Computed values

Within DFT-r2SCAN, the V_Al–S complex in cubic PtAl2 (Fm-3m, cubic) (S coordinated by 4 Pt and 6 Al) is found to have a nearest S–Pt separation of 2.56 Å, a nearest S–Al separation of 3.01 Å and a d(S–V_Al) with the vacancy at the nearest ideal Al site of 0.00 Å.